DFT-PBEsol predicts that Mg-doped wurtzite ZnS with Mg on 25% of cation sites (stress-free, Zn36Mg12S48 SQS supercell, one configuration) (remark: not checked against measurements) has a k_t^2 of 1.0 %.
harmonic transition-state theory on RPBE//rev-vdW-DF2 gives the reaction Mo(NH3)P* → MoP* + NH3* on Mo/N-terminated β-Mo2N(001) a log10 k_f(200 °C) in s⁻¹ of 2.5, a log10 k_f(300 °C) in s⁻¹ of 4.2 and a log10 k_f(400 °C) in s⁻¹ of 5.5.
r2SCAN-D4//ωB97X-D3(BJ) predicts that the gas-phase dissociative ionization e⁻ + NMe2Pr → nPr + NMe2⁺ (rearranged) + 2 e⁻ (parent molecule: N,N-dimethylpropylamine) has a thermochemical reaction threshold ΔE(0 K) of 8.86 eV.
LAK on r2SCAN geometries predicts that C-doped AlP (F-43m, 6.25% of P sites substituted, 1.5×10²¹ cm⁻³) (without spin-orbit coupling, periodic arrangement of neutral dopant atoms, undoped bulk r2SCAN cell dimensions) (remark: not checked against measurements) has a Fermi level position below the valence band maximum of 0.195 eV and a CBM position above E_F of 2.569 eV.
DFT-r2SCAN gives Mo substituting for Ir at the Σ3 (111)[1-10] symmetric tilt grain boundary in CsCl-type IrAl (substituting on the most compressed Ir site, one solute atom per 0.62 nm²) (remark: not checked against measurements) a segregation energy relative to a substitutional site in bulk IrAl (negative = favorable segregation) of 0.85 eV.
BEEF-vdW on rev-vdW-DF2 geometries predicts that an ordered monolayer of the sulfonic acid C6H6O3S (R-SO3H → RSO3* + H*, R = phenyl, H* on a surface anion) on bare hexagonal La2O3(0001) (surface density 4.99 molecules per nm², 2 in each cell) (remark: not checked against measurements; includes a rearrangement of the surface) has a SAM formation energy per molecule vs the unfunctionalized surface and gas-phase precursor (negative if exothermic) of -1.61 eV.
harmonic transition-state theory on RPBE//rev-vdW-DF2 predicts that the reaction HCOOH* → COOH* + H* on Ru(10-15) precovered with 1.2 dmbd per nm² (1.69 nm² cell, dmbd: 2,3-dimethylbutadiene) has a base-10 logarithm of the per-site reverse rate constant in s⁻¹ at 300 °C and unit coverages of 2.5.
ωB97M(2) with measured sublimation enthalpies gives the reaction 1/2 [CoCl2]2(g) + Si2Cl6(g) → Co(s) + 2 SiCl4(g) (remark: the same calculation in ωB97M-V missed its lab check) a Δ_rH(298 K) of -1.86 eV.
DFT-r2SCAN gives the V_{Te}-V_{Te} complex in zinc telluride (lowest-energy configuration for each charge state) (remark: not checked against measurements) an E(2+/0) - E_VBM of 0.76 eV, a ∂(ε(+2/0) − E_VBM)/∂P of -140 meV/GPa and a d(E_C − E_T)/dp, +2/0 level of 241 meV/GPa.
RPBE predicts that Mo in place of Si at the WSi2(110) (tetragonal) / TiN(111) (Ti-terminated) coincidence interface (0.71 nm² of interface per solute atom, surface cell ratio 4:9, relative rotation 0.2°, residual TiN strain 1.2% / 0.4%) (remark: the same calculation in r2SCAN missed its lab check; an idealized interface, with no sites tried inside the TiN; the conductor would break within itself first) has a ΔW_sep per solute atom (Rice-Wang), solute on the WSi2 fracture surface, negative for embrittlement of -0.96 eV.
DFT-r2SCAN gives P substituting for Ti at the (101) twin boundary in C54 TiSi2 (1.24 solutes/nm², a < b < c setting) (remark: not checked against measurements) a segregation energy at the most favourable site relative to the corresponding bulk TiSi2 site, negative if bound of -0.56 eV.
DFT-r2SCAN gives an O atom (bonded to 4 Zn; 3.85 Å from the defect) at interstitial H (charge -1; as a hydroxyl; nearest metals Zn at 2.3 Å, Zn at 2.3 Å, Zn at 2.5 Å, Zn at 2.5 Å and In at 2.6 Å) in amorphous ternary oxide containing indium and zinc in a mole ratio of 1 to 5 (remark: not checked against measurements; a learned potential made the glass; it may ionize in a larger cell; metals trap two of the electrons, and in HSE06 such forms are almost never as stable as charge +1; without the cell's charged background, about 0.2 eV higher per unit of positive charge; with the core hole its sign may differ) an initial-state ΔBE(O 1s) vs. the O mean in the defect-free film of 0.09 eV and an initial-state chemical shift of the O 1s XPS binding energy from the same atom's defect-free value of 0.57 eV.
ωB97M-V//r2SCAN+rVV10 gives the reaction AlCl3* + NMe3(g) → AlCl3(NMe3)* at a top Al atom (originally bonded to 3 O) on clean (0001) facet of α-Al2O3 (1.37 nm² surface cell) (remark: not checked against measurements; a state may be metastable) a reaction energy for uptake of the ligand of 1.25 eV.
r2SCAN+rVV10 predicts that Sn5/Pt(111) (lowest total energy among the structures sampled, no cluster-surface reaction) (remark: this method missed its lab check; the program warned about an electronic state) has an E_b/n relative to isolated adatoms (positive = attractive) of -0.29 eV, a binding energy of one atom to the rest of the adsorbed cluster, relative to an isolated adatom (positive if bound) of -0.45 eV, a cluster binding energy per atom with respect to atoms in vacuum (> 0 if bound) of 5.15 eV and a reaction energy for dissociation into adsorbed fragments of 3 and 2 atoms of -0.66 eV.
DFT-HSE06 gives oxygen vacancy with 2 incorporated hydrogen atoms near the interface of amorphous La2O3 on amorphous SiO2 (1.6 Å deep in a-SiO2, measured from interface 1) (remark: one site in one model; the passivant doesn't stay bonded at the defect; the defect moves or rebonds away from this site; its depth differs with its charge) a total spin magnetic moment (q = +4) of 0.00 μB.
DD-PBE0 on HSE06 geometries gives the O_{As}-Be_{Ga} complex in gallium(III) arsenide (charge -1, spin 1/2, about Cs symmetry, nucleus: Ga with 3 As at 2.46 Å, with the most spin) (remark: this charge is never the stable one) a site spin magnetisation (Voronoi-cell integration) of 0.358 electrons.